Calculated properties

At the r2SCAN meta-GGA level, Au3Zn2Ga2 (space group No. 12) shows a states at the Fermi level of 0.30 per eV per atom.

At the r2SCAN meta-GGA level, Sr3Zn4Ge4 (space group No. 71) shows a states at the Fermi level of 0.19 per eV per atom.

According to r2SCAN meta-GGA, Ti5NbC5 (space group C2/m) has a states at the Fermi level of 0.34 per eV per atom.

At the r2SCAN meta-GGA level, LaY5Au6 (space group No. 65) shows a states at the Fermi level of 0.60 per eV per atom.

At the r2SCAN meta-GGA level, La2ZrAu3Al4 (space group No. 115) shows a states at the Fermi level of 0.55 per eV per atom.

According to r2SCAN meta-GGA, Ru2B3 (space group No. 194) has a states at the Fermi level of 0.19 per eV per atom.

According to r2SCAN meta-GGA, Pd8CuZn2 (space group No. 12) has a states at the Fermi level of 0.73 per eV per atom.

At the r2SCAN meta-GGA level, Sc2ZrAl (space group I-4m2) shows a states at the Fermi level of 0.57 per eV per atom.

According to r2SCAN meta-GGA, Mo2PdPt3 (space group Pmm2) has a states at the Fermi level of 0.62 per eV per atom.

According to r2SCAN meta-GGA, PtCu14Zn (space group No. 38) has a states at the Fermi level of 0.26 per eV per atom.

According to r2SCAN meta-GGA, Ba4Zn3 (space group No. 166) has a states at the Fermi level of 0.98 per eV per atom.

According to r2SCAN meta-GGA, HfMn6Ge6 (space group P6/mmm) has a states at the Fermi level of 0.25 per eV per atom.

At the r²SCAN+rVV10 level, InZrS2 (space group No. 156) shows a states at the Fermi level of 0.47 per eV per atom.

At the r2SCAN meta-GGA level, Lu5Mg24 (space group No. 217) shows a states at the Fermi level of 0.59 per eV per atom.

According to r2SCAN meta-GGA, Ni12Pd2Si7 (space group No. 174) has a states at the Fermi level of 0.33 per eV per atom.

At the r2SCAN meta-GGA level, La5Co2Au2 (space group No. 2) shows a states at the Fermi level of 0.76 per eV per atom.